ordered K$_{0.75}$Rb$_{0.25}$Br (Cmmm) / DFT (PBEsol) / static dielectric constant: 5.4